Computed values

Compound; Symmetry; Method; Enthalpy of formation [eV/atom]
Re(NH3)2O(OH)2·2H2O; C2/m; r2SCAN+rVV10; -0.84
Bi2SbTe5; R-3m; r2SCAN+rVV10; -0.13